Calculated properties

DFT-PBE run on AlSb (I-4m2), (100)-oriented surface, 21.7 Å slab (remark: doubtful: it includes the strain energy of another functional's geometry) finished: surface energy σ = 0.38 J/m²
PET-OMat-S (machine-learned potential) run on La2Ni2In (P4/mbm), (100)-oriented surface, 3.8 Å slab finished: surface energy σ = 0.89 J/m²
PET-MAD-S 1.6 (machine-learned potential) run on zinc-blende GaBi (F-43m), (110) surface, 8.9 Å film finished: surface energy σ = 0.41 J/m²
DFT-PBEsol run on NiFe (Pmmn), (100)-oriented surface, 5.0 Å slab finished: surface energy σ = 2.69 J/m²
PET-OMAD-S (machine-learned potential) run on Ti3CN2 (P-3m1), (10-10)-oriented surface, 5.2 Å slab finished: surface energy σ = 3.50 J/m²
DFT-PBE run on zinc-blende CdO, (110)-oriented surface, 9.0 Å slab (remark: doubtful: it includes the strain energy of another functional's geometry) finished: surface energy σ = 0.74 J/m² [experiment: CdO (Fm-3m): mean surface energy 0.5 J/m² (rough surface enthalpy from heat of dissolution of powder, heat of solution calorimetry)]
DFT-r2SCAN run on CdZnO2 (P3m1), (11-20) surface, 6.8 Å film finished: surface energy σ = 0.83 J/m²
PET-OMat-S (machine-learned potential) run on PdNiGaAl (P4mm), (110)-oriented surface, 8.3 Å slab finished: surface energy σ = 1.09 J/m²
PET-OMat-S (machine-learned potential) run on C49 HfGe2, (001)-oriented surface, 7.5 Å slab finished: surface energy σ = 1.16 J/m²
PBE+D3 run on tetragonal CsO2 (I4/mmm), (100) surface, 4.5 Å film finished: surface energy σ = 0.29 J/m²
DFT-PBEsol run on Mo2Re (Fmmm), (100)-oriented surface, 7.8 Å slab finished: surface energy σ = 3.55 J/m²
PET-OMat-S (machine-learned potential) run on HfZrN2 (P-6m2), (11-20)-oriented surface, 7.9 Å slab finished: surface energy σ = 1.94 J/m²